Fe8Ir (space group I4/mmm, #139)
functional: r2SCAN
remark: doubtful: it relaxed to a cell whose proportions differ from the given one's by over 8%
formation energy per atom: 0.02 eV per atom

Co2AgAl (space group P3m1), (11-20) surface, 8.1 Å film
functional: r2SCAN
average nearest-neighbour interatomic distance: 2.447 Å
film thickness (nucleus to nucleus): 7.295 Å
minimum interatomic distance: 2.314 Å

ErSnGe (space group Cmcm)
functional: PBEsol
net spin moment: 0.86 Bohr magnetons per atom

Nb3Mo2Ru, (010) film, about 14 Å thick ({110} on the underlying cubic axes)
functional: HSE06
workfunction: 4.28 eV